Calculated properties

HSE06 hybrid DFT gives Cu7Si (Immm) a calculated band gap of 0.00 eV.
HSE06 hybrid DFT gives LaCu2O4 (I4_1/a, #88) a calculated band gap of 0.00 eV.
r2SCAN meta-GGA gives OsBiSe (P2_1/c, #14) a formation energy of -0.03 eV/atom.
DFT-LDA gives Ni replacing Ga in hexagonal GaN (1 in 18) a net spin moment of the cell of 3 μB and a largest spin moment on one atom of 1.593 μB.